First-principles data

formula & space group & functional & remark & ratio of bulk modulus to shear modulus & P-wave velocity V_P [km/s] & shear-wave speed c_s [km/s] & average sound speed v_avg [km/s] & Debye characteristic temperature [K] & glass limit of κ_lat [W m⁻¹ K⁻¹] \\
\hline
BaBiO(AsO4) & P-1 & r²SCAN & - & 1.56 & 3.36 & 1.98 & 2.19 & 252 & 0.61 \\
ZnHg₂O₃ & Cmc2₁, #36 & r²SCAN & - & 12.4 & 3.61 & 0.97 & 1.11 & 133 & 0.50 \\
Zr₂AsTe₂ & R-3m, #166 & r2SCAN+rVV10 & metallic, and in good metals electrons carry most of the heat & 1.52 & 3.53 & 2.09 & 2.31 & 232 & 0.49 \\
Cr₂NiSrO₈ & R-3, #148 & r2SCAN+U & - & 1.72 & 5.10 & 2.92 & 3.24 & 418 & 1.1 \\